Calculated properties

Sr2Pt4Zn3Ga (P-4m2), neutral point defect Pt_Zn (5-fold site), periodic cell with 30 atoms | r²SCAN | density of electronic states g(E) within roughly 0.4 eV on either side of the Fermi level 0.325 states/eV per atom
HfSeTe (Cm), neutral point defect V_Hf (next to 4 Se and 2 Te), periodic cell with 27 atoms | HSE06+D3(BJ) | density of electronic states g(E) within roughly 0.4 eV on either side of the Fermi level 0.314 states/eV per atom